We ran hybrid DFT (HSE06) on the (100) face of Cd4 Hg1 O5 (C2/m, No. 12) (film thickness 14.4 Å) and found that its ionisation energy is 5.2 eV.